{"compound": "Sr2AuAsO6", "space_group": "C2/m", "system": "+0.75% biaxial strain in the (010) plane", "method": "MACE-MPA-0 (machine-learned potential)", "mean atomic volume [A^3/atom]": 14.0}
{"compound": "NbW3Se7Te", "space_group": "P3m1", "method": "rVV10", "mean atomic volume [A^3/atom]": 22.3}
{"compound": "ZrSnS4", "space_group": "P-4m2", "system": "uniaxial strain ε = -2% along [001]", "method": "HSE06", "mean atomic volume [A^3/atom]": 23.5}
{"compound": "AuSn4InSb4", "space_group": "P2", "system": "external pressure of 3 GPa", "method": "WC", "mean atomic volume [A^3/atom]": 25.8}